Formula & Symmetry & Method & Remark & Result \\
\hline
CaSr$_3$S$_4$ & P4/mmm, #123 & DFT-LDA & - & harmonic mean of the directional hole effective masses 0.474 m_e; G$_H$ 38.42 GPa; aggregate Young's modulus Y (VRH) 95.03 GPa; elastic stiffness coefficient c$_{11}$ 108.2 GPa; elastic stiffness coefficient c$_{12}$ 52.03 GPa \\
HgZn$_4$S$_3$Se$_2$ & R3m, #160 & DFT (PBEsol) & doubtful: the gap is so narrow that the bands may be inverted & harmonic mean of the directional hole effective masses 0.188 m_e \\
Mg3Cd3SeTe5 & P3m1 & DFT (PBEsol) & - & harmonic mean of the directional hole effective masses 0.293 m_e; G$_H$ 12.61 GPa; aggregate Young's modulus Y (VRH) 34.21 GPa; elastic stiffness coefficient c$_{11}$ 58.18 GPa; elastic stiffness coefficient c$_{12}$ 33.26 GPa \\
Bi$_2$SO$_6$ & Ccce, #68 & DFT (PBEsol) & doubtful: two programs disagree under PBEsol & harmonic mean of the directional hole effective masses 1.709 m_e \\
CaIn$_2$PbI$_5$Br & P1, #1 & r2SCAN meta-GGA & - & harmonic mean of the directional hole effective masses 2.783 m_e; highest phonon frequency at q = 0 for the cell used in the calculation 172.5 cm-1; formation energy referenced to the R3 phases of CaIn$_2$PbBr$_6$ and CaIn$_2$PbI$_6$ 2.461 meV/atom \\
La2YScO6 & R3 & r2SCAN meta-GGA & - & harmonic mean of the directional hole effective masses 1.551 m_e; highest phonon frequency at q = 0 for the cell used in the calculation 577.6 cm-1; formation energy referenced to the R$\bar{3}$ phases of LaScO$_3$ and LaYO$_3$ 6.525 meV/atom \\
ScInAlN$_3$ & P3m1, #156 & WC & doubtful & harmonic mean of the directional hole effective masses 0.685 m_e \\
CeNI & P4/nmm, #129 & rVV10 & - & harmonic mean of the directional hole effective masses 0.640 m_e; G$_H$ 25.28 GPa; aggregate Young's modulus Y (VRH) 62.31 GPa; elastic stiffness coefficient c$_{11}$ 125.5 GPa; elastic stiffness coefficient c$_{12}$ 32.79 GPa \\
LiCa2SbO & P4/mmm & DFT (PBEsol) & doubtful: the gap is so narrow that the bands may be inverted & harmonic mean of the directional hole effective masses 0.079 m_e \\
Sc2PbSnO6 & R-3 & DFT (PBEsol) & doubtful & harmonic mean of the directional hole effective masses 6.885 m_e \\
CsIBr2 & P63/mmc & BEEF-vdW & doubtful: it relaxed to a cell whose proportions differ from the given one's by over 8% & harmonic mean of the directional hole effective masses 2.464 m_e; elastic stiffness coefficient c$_{11}$ 6.23 GPa; elastic stiffness coefficient c$_{12}$ 4.77 GPa; elastic stiffness coefficient c$_{13}$ 6.11 GPa; elastic stiffness coefficient c$_{33}$ 11.34 GPa \\
TiHfPtSe$_6$ & P312, #149 & vdW-DF2 & - & harmonic mean of the directional hole effective masses 0.351 m_e \\
CsLiZnSe$_2$ & I$\bar{4}$m2, #119 & DFT-LDA & - & harmonic mean of the directional hole effective masses 0.512 m_e \\
Pb$_2$CdSeS$_2$ & C2/c, #15 & r2SCAN meta-GGA & - & harmonic mean of the directional hole effective masses 0.257 m_e; highest phonon frequency at q = 0 for the cell used in the calculation 233.4 cm-1 \\
PbH$_2$CdO$_2$Cl$_2$ & P3m1, #156 & DFT (PBEsol) & - & harmonic mean of the directional hole effective masses 1.538 m_e; G$_H$ 11.61 GPa; aggregate Young's modulus Y (VRH) 31.98 GPa; elastic stiffness coefficient c$_{11}$ 67.16 GPa; elastic stiffness coefficient c$_{12}$ 42.64 GPa \\
Ag2ZnGeTe4 & I-4 & r2SCAN meta-GGA & - & harmonic mean of the directional hole effective masses 0.129 m_e \\